{"compound": "PdCuO2", "space_group": "C2/m", "method": "MACE-MPA-0 (machine-learned potential)", "bulk modulus B [GPa]": 71}
{"compound": "ZnIn3AsTe4", "space_group": "P1", "method": "PET-OMAD-S (machine-learned potential)", "bulk modulus B [GPa]": 30}